When Ir1 P1 Sb1 in Pbca is calculated with HSE06 hybrid DFT, the computed smallest direct gap is 1.35 eV and the computed SOC-corrected band gap is 1.30 eV. When C7 Nb2 Zr6 in P4_332 is calculated with r2SCAN meta-GGA, the shear modulus is 157 GPa and the Young modulus is 380 GPa.